Computed values

compound; case; functional; remark; result
reaction Al(C2H5)2(Cp)* → Al(C2H5)(Cp)* + C2H5* on Al/Ir-terminated IrAl(110); -; optB88-vdW//rev-vdW-DF2; this method puts whole depositions too far uphill; ΔrE for separately adsorbed species -0.32 eV
cyclo[C(CH3)N(CH3)SiHN(CH3)]* + * → cyclo[C(CH3)N(CH3)SiN(CH3)]* + H* over Ir(111); -; RPBE//rev-vdW-DF2; not checked against measurements; ΔrE for separately adsorbed species 0.31 eV
bare GaN(10-10); "etch step *NH2 + *NH → *N + NH3(g) (NH3 forming from NH2 and a neighbouring NH; once the site has reacted with 3 HF), 0.99 nm² cell"; rev-vdW-DF2//r²SCAN+rVV10; "not checked against measurements; the initial surface may have a lower form"; "reaction energy ΔE with the products at infinite separation 4.04 eV; reaction energy (to the adsorbed products, before desorption) 2.31 eV"
the reaction CH2CHCHCH2* + O* → CH2CHCCH2* + OH* on Mo(110); -; r²SCAN+rVV10//rev-vdW-DF2; not checked against measurements; ΔrE for separately adsorbed species 0.55 eV
hydroxylated monoclinic ZrO2(-111), with 4.5 bridging OH per nm²; "reaction [C4H9S]* + Hf(NMe2)4 → NMe2* + [C4H9S]Hf(NMe2)3 (Hf(NMe2)4 = tetrakis(dimethylamido)hafnium) at a full inhibitor layer of butanethiol (bound by BuSH + OH* → C4H9S* + H2O; 3.0 per nm²), 1.33 nm² cell"; HSE06-D3(BJ)//r²SCAN+rVV10; not checked against measurements; reaction energy between isolated reactants and isolated products 0.80 eV
surface reaction CH3NC(ads) + O(ads) → CH2NC(ads) + OH(ads) on Ru(0001); -; rev-vdW-DF2; not checked against measurements; ΔrE for separately adsorbed species 0.72 eV
amorphous HfO2 with 6.7 OH per nm²; "reaction [C6H6N]* + Hf(OtBu)4 → OtBu* + [C6H6N]Hf(OtBu)3 (Hf(OtBu)4 = tetrakis(tert-butoxo)hafnium) at a full inhibitor layer of aniline (bound by aniline + OH* → C6H6N* + H2O; 4.2 per nm²), less one molecule per cell,, 1.19 nm² cell"; HSE06-D3(BJ)//r²SCAN+rVV10; "not checked against measurements; one patch of a glass that a learned potential made"; "reaction energy before product desorption, relative to the separated reactants 0.83 eV; reaction energy between isolated reactants and isolated products 0.25 eV"
a-SiO2 with an OH site density of 4.1 sites/nm²; "reaction O-H* + HfCp(NMe2)3 → O-Hf(C5H5)(NMe2)2* + HNMe2 (HfCp(NMe2)3 = (cyclopentadienyl)tris(dimethylamido)hafnium) at a full inhibitor layer of butyltrihydroxysilane (bound by Si(nBu)(OH)3 + H* → SiC4H11O2* + H2O; 2.8 per nm²), 1.45 nm² cell"; ωB97M-V//r²SCAN+rVV10; "not checked against measurements; one patch of a glass that a learned potential made; the slab has a lower form"; reaction energy before product desorption, relative to the separated reactants -0.33 eV
amorphous Si3N4 with 4.3 NH2 and 4.3 NH per nm²; reaction RuCpEt(CO)2 → Ru(C5H5)Et(CO)* + CO (RuCpEt(CO)2 = dicarbonyl(cyclopentadienyl)(ethyl)ruthenium), 1.16 nm² cell; rev-vdW-DF2//r²SCAN+rVV10; "not checked against measurements; its edge-sharing tetrahedra may be unusually reactive; one patch of a glass that a learned potential made; the slab has a lower form"; "reaction energy before product desorption, relative to the separated reactants 0.53 eV; reaction energy between isolated reactants and isolated products 0.80 eV; desorption energy E_des of the gas-phase product 0.27 eV"
reaction NH* + O* → OH* + N* on W(110); -; optB88-vdW//rev-vdW-DF2; not checked against measurements; ΔrE for separately adsorbed species 1.07 eV
amorphous GeO2 network; reaction Ge-O + H2 → Ge-H + H-O of one molecule with one Ge-O bond, lowest found in a search over such bonds; PBE0-D3(BJ) on r²SCAN+rVV10 geometries; "the same calculation in r2SCAN+rVV10 missed its lab check on reaction energies; a learned potential made the glass; reducing the cations instead may be far more favourable"; net reaction energy E_rxn (reference: molecule in vacuum and empty glass matrix, negative values favorable) -0.80 eV
amorphous HfAl2O5; reaction Al-O + H2O → Al-OH + H-O of one molecule with one Al-O bond, mean over 3 typical bonds; r²SCAN+rVV10; "this method missed its lab check on reaction energies; a learned potential made the glass; the search is unsure in glasses with a metal; many such bonds gave no path; at some sites the attacked bond doesn't fully break; at some sites it includes a lasting rearrangement of the glass"; net reaction energy E_rxn (reference: molecule in vacuum and empty glass matrix, negative values favorable) 0.38 eV
the reaction N2H4* + O* → NH2NH* + OH* on Mo/N-terminated β-Mo2N(001); -; optB88-vdW//rev-vdW-DF2; not checked against measurements; ΔrE for separately adsorbed species -0.30 eV
surface reaction CH3CH(C)NCHC(ads) + O(ads) → CH3C(C)NCHC(ads) + OH(ads) on Ni(111); -; optB88-vdW//rev-vdW-DF2; not checked against measurements; ΔrE for separately adsorbed species -0.26 eV
CCHCHCHC* → CCHCCHC* + H* on Co(0001); -; RPBE//rev-vdW-DF2; not checked against measurements; ΔrE for separately adsorbed species 1.01 eV
silicon (100) surface, 2×1 dimer reconstruction, with one chlorine atom on each dimer atom; reaction PCl3 → PCl2* + Cl* (opening one of the surface's Si-Si bonds), 1.18 nm² cell; HSE06-D3(BJ)//r²SCAN+rVV10 with a ωB97M-V cluster correction; not checked against measurements; reaction energy before product desorption, relative to the separated reactants 0.97 eV